the gas-phase reaction GaH2(NEtMe) → GaH + HNEtMe was studied in transition-state theory on ωB97M-V//PBE0-D3(BJ) (remark: not checked against measurements), where its log10 k_uni (s⁻¹) in the high-pressure limit at 200 °C equals -14.9, its log10 k_uni (s⁻¹) in the high-pressure limit at 300 °C equals -10.0 and its log10 k_uni (s⁻¹) in the high-pressure limit at 400 °C equals -6.5.
Zinc-site vanadium in zinc monoxide (charge +2, spin 1/2, about Cs symmetry, nucleus: O with 1 V at 1.82 Å and 3 Zn at 2.10 Å, 1.82 Å from the atom with the most spin) was studied in hybrid DFT (HSE06), where its oxygen-17 hyperfine interaction tensor eigenvalue closest to zero equals 8.25 MHz, its ¹⁷O A-tensor eigenvalue of intermediate magnitude equals 10.2 MHz, its ¹⁷O principal hyperfine coupling constant (largest in magnitude) equals -11.3 MHz and its core correction A_1c to the ¹⁷O Fermi-contact hyperfine coupling equals 0.88 MHz.